Q: What does r²SCAN+rVV10 give for the reaction SiHCl3(g) → SiHCl2* + Cl* (dissociative adsorption; SiHCl2 goes to the Ge adatom and Cl to the Ge rest atom) at an adatom and the nearest rest atom (bare Ge and bare Ge) on bare Ge(111)-(2×2) surface with adatoms (in-plane supercell area 1.66 nm²) (remark: not checked against measurements)?
A: The adsorption energy before reaction, E(adsorbed) − E(separated) is -0.46 eV and the reaction energy ΔE, separated reactants → product is -0.81 eV.

Task: estimate the RPBE on rescaled r²SCAN geometries result for a free-standing 0.75 nm thick (100) film of cubic RuAl (space group Pm-3m, no. 221) (5-atomic-layer slab, Al termination on both surfaces, ordered F overlayer adsorbed on the upper one at a coverage of 5.6 atoms/nm², 300 K, current ∥ [010]) (remark: not checked against measurements).
Answer: ballistic conductance per unit width at E − EF = -0.2 eV 8.56 G₀/nm, ballistic conductance per unit width at E − EF = -0.1 eV 7.45 G₀/nm, ballistic conductance per unit width at E − EF = +0.1 eV 5.10 G₀/nm and ballistic conductance per unit width at E − EF = +0.2 eV 5.23 G₀/nm

Task: estimate the r²SCAN+rVV10 result for wurtzite AlN with Zr on 12.5% of the cation sites and compensating vacancies on 4.17% of the cation sites (stress-free, one quasi-random Al40Zr6N48 cell, uniform polarization reversal through the layered hexagonal structure).
Answer: volume per cation site (TS) 20.71 Å³, saddle-point c/a ratio 1.283 and computed bandgap (at the transition state) 2.60 eV

Task: estimate the CCSD(T)//PBE0-D3(BJ) result for the gas-phase reaction Zr(hmds)(OMe)3 → Zr(OMe)3 + hmds (hmds: bis(trimethylsilyl)amido) (remark: not checked against measurements).
Answer: bond dissociation enthalpy (BDE) at 298 K 456.9 kJ mol⁻¹